Calculated properties

WCoNi2 (I4/mmm, No. 139), (1 0 0) surface plane, d_slab = 7.0 Å
functional: LDA
remark: doubtful: it includes the strain energy of another functional's geometry
surface energy: 3.41 J m-2

Hf4GaAsN2 (P-6m2, No. 187), (11-20) surface plane, d_slab = 6.6 Å
functional: PET-OMAD-S (machine-learned potential)
surface energy: 1.75 J m-2

Fr2PtI6, (111) film, about 13 Å thick (on the ordered crystal's own axes)
functional: HSE12
E_vac − E_CBM: 4.38 eV

Rh2Ni5Al7 (P2/m, No. 10), V_Al⁰ (site 2 of 4), calculated in a cell of 28 atoms
functional: LDA
electronic DOS in a window of about ±0.4 eV centered on the Fermi energy: 0.465 states/eV per atom

BaAgAsTe3 (P2_1/m, No. 11)
functional: HSE06
theoretical maximum bandgap in the neighbourhood of the Fermi energy: 0.550 eV
theoretical E_LUMO − E_HOMO: 0.550 eV

Sr3Zn3SiGe2 (R32, No. 155)
functional: PBEsol
polycrystalline longitudinal sound velocity: 4.572 km s⁻¹
polycrystalline shear wave velocity: 2.765 km s⁻¹
Debye characteristic temperature from elastic data: 316.6 K

Ta2WVS8 (Pmm2)
functional: HSE06+D3(BJ)
total magnetic moment per atom: 0.20 μB/atom

α-V2O5, Te_V, 1 out of 8
functional: PBEsol
substitution energy: 6.08 eV

Hf3ZrGaSi (C2)
functional: HISS
volume: 19.4 Å³ per atom

Mn2Fe4CoNi4Pd (Pmm2, No. 25)
functional: PET-OMat-S (machine-learned potential)
volume: 11.4 Å³ per atom

inverse perovskite Ca3SnO, Ge_Sn, 1 out of 8
functional: HSE06
substitution energy: 0.40 eV

melanothallite (Cu2OCl2), S_Cl, 12.5% S doping
functional: r²SCAN
electronic DOS in a window of about ±0.4 eV centered on the Fermi energy: 0.583 states/eV per atom